When ScPO4 (I41/a) is calculated with DFT (r2SCAN), the formation energy per atom is -3.06 eV per atom.
We ran r2SCAN+rVV10 on RbLiCrO<sub>4</sub> (P6<sub>3</sub>) and found that its formation energy per atom is -2.18 eV per atom.
We ran DFT (r2SCAN) on KNb<sub>4</sub>O<sub>5</sub>F (P4/mmm) and found that its formation energy per atom is -2.55 eV per atom.
We ran DFT (r2SCAN) on AuTlSb (Pnma) and found that its formation energy per atom is -0.03 eV per atom.
We ran r2SCAN+rVV10 on TlAuTe<sub>2</sub> (Cmcm) (nonmagnetic calculation) and found that its formation energy per atom is -0.07 eV per atom.
When Cr<sub>5</sub>V<sub>3</sub>O<sub>16</sub> (C2) is calculated with r2SCAN+U, the formation energy per atom is -2.26 eV per atom.
When PdAuF<sub>5</sub> (Cm) is calculated with DFT (r2SCAN), the formation energy per atom is -1.24 eV per atom.
We ran DFT (PBE) on cubic double perovskite Ba<sub>2</sub>YNbO<sub>6</sub> and found that its formation energy per atom is -3.10 eV per atom.
When NaCuPdBr6 (R3) is calculated with r2SCAN+rVV10, the formation energy per atom is -0.65 eV per atom.
When CsTeO2F (Cm) is calculated with r2SCANh, the formation energy per atom is -1.74 eV per atom.
We ran r2SCAN+rVV10 on CsLiHgCl<sub>4</sub> (Ama2) and found that its formation energy per atom is -1.63 eV per atom.
When EuYbGa<sub>4</sub> (P-6m2) is calculated with DFT (r2SCAN), the formation energy per atom is -0.65 eV per atom.
When NaPdCrF<sub>6</sub> (P4<sub>2</sub>nm) is calculated with r2SCAN+U, the formation energy per atom is -2.52 eV per atom.
When TlPrTe<sub>2</sub> (R-3m) is calculated with DFT (r2SCAN), the formation energy per atom is -1.28 eV per atom.
We ran r2SCAN+rVV10 on NdBr<sub>2</sub>F (P6<sub>3</sub>/mmc) and found that its formation energy per atom is -2.97 eV per atom.
We ran DFT (PBE) on KMnMoF<sub>6</sub> (F-43m) and found that its formation energy per atom is -2.42 eV per atom.